monoclinic Sr3MoO6 (space group P21/c) (2 GPa) was studied in r2SCAN, where its longest O–neighbour distance in the first coordination sphere equals 1.939 angstrom and its volumetric strain equals -1.633 %.
Within PET-MAD-S 1.6 (machine-learned potential), orthorhombic Li3SbTe4 (space group Cmmm) is found to have a shear modulus (VRH average) of 19.76 GPa, an aggregate Young's modulus Y (VRH) of 50.03 GPa, a ν_VRH of 0.266, a v_L (polycrystal) of 3.417 km s⁻¹, a polycrystalline transverse sound velocity of 1.931 km s⁻¹ and a Debye temperature derived from elastic moduli of 217.0 K.